| Crystal | Space group | Case | Theory | Remark | Result |
|---|---|---|---|---|---|
| TiN(001)/a-ZrO2/TiN(001) (+5.2 O/nm²) | - | Zr atom (bonded to 5 O at 2.06 to 2.33 Å and 2 N at 2.09 to 2.73 Å; bonded to the added N; 2.7 Å into the amorphous ZrO2 from the electrode's outer plane) at N on O's site (2.0 Å into the amorphous ZrO2 from the electrode's outer plane) in a stack | LAK ΔSCF on r2SCAN geometries | atoms' shifts narrowly missed their lab check; one small model of the interface; the shift's zero is unsure by a few tenths of an eV | Zr 3d CLS vs. the mean BE 3–5.5 Å from the metal in defect-free a-ZrO2 -0.26 eV |
| ordered Hf0.5Zr0.5O2 | Pc, No. 7 | pair made of a hydrogen interstitial and a lanthanum-for-zirconium substitution, polar orthorhombic phase, Hf and Zr in alternate (001) planes, charge -2, atom: Zr with 7 O at 2.10 to 2.34 Å and 1 H at 2.12 Å, 2.1 Å from the defect | r2SCAN ΔSCF | such values missed their lab check, which had only other elements | change in zirconium 3d binding energy from its perfect-crystal value -0.39 eV; Zr 3d initial-state CLS vs. defect-free bulk -0.23 eV; screening contribution to the Zr 3d binding-energy shift with respect to the pristine crystal -0.16 eV |
| Hf0.5Zr0.5O2/SiO2 on a (001)-oriented silicon substrate | - | Zr atom (bonded to 6 O at 2.04 to 2.32 Å; 2.3 Å from the defect's centre; 3.0 Å into the amorphous Hf0.5Zr0.5O2 from the SiO2/Hf0.5Zr0.5O2 interface nearest the channel's lower face) at an O vacancy (charge 0; 2.8 Å into the amorphous Hf0.5Zr0.5O2 from the SiO2/Hf0.5Zr0.5O2 interface nearest the channel's lower face) in a stack | r2SCAN ΔSCF on HSE06 geometries | atoms' shifts narrowly missed their lab check; one small model of the interface; a final state kept from drawing electrons into an empty level | Zr 3d BE shift (reference: mean peak position inside the amorphous Hf0.5Zr0.5O2, defect absent) -0.68 eV |
| monoclinic HfO2 | P21/c | Zr on Hf's site next to interstitial N, charge -1, on the O site with 3 Hf at 2.04 to 2.14 Å, atom: Zr with 7 O at 2.05 to 2.34 Å and 1 N at 2.22 Å, part of the defect | PBEsol ΔSCF on r2SCAN geometries | such values missed their lab check, which had only other elements | ΔEB(Zr 3d) relative to Zr_Hf (q = 0) -0.56 eV |
| Hf0.5Zr0.5O2 (orthorhombic, (100) orientation) on SiO2 (amorphous) | - | Zr atom (bonded to 1 H at 2.00 Å and 6 O at 2.05 to 2.21 Å; bonded to the added H; 1.6 Å into the orthorhombic Hf0.5Zr0.5O2 from the interface) at an O vacancy with added H (charge +1; 0.8 Å into the orthorhombic Hf0.5Zr0.5O2 from the interface) in a stack | r2SCAN ΔSCF on HSE06 geometries | atoms' shifts narrowly missed their lab check; one small model of the interface; the alloy is an ordered stand-in | Zr 3d core-level shift relative to the same atom in the defect-free structure 0.54 eV |
| m-zirconium dioxide | - | chromium-for-zirconium substitution, charge +2, atom: Zr with 7 O at 1.98 to 2.86 Å, 4.2 Å from the defect | HSE06 ΔSCF on r2SCAN geometries | such values missed their lab check, which had only other elements; metastable, as the same atoms form a lower defect; the ground state's spin is unsure | change in zirconium 3d binding energy from its perfect-crystal value 0.29 eV |
| A-lanthana | - | pair made of a zirconium-for-lanthanum substitution and an aluminum-for-lanthanum substitution, charge -1, atom: Zr with 5 O at 2.06 to 2.38 Å and 1 Al at 3.17 Å, part of the defect | PBEsol ΔSCF on r2SCAN geometries | such values missed their lab check, which had only other elements | ΔEB(Zr 3d) relative to Zr_La (q = +1) -1.54 eV |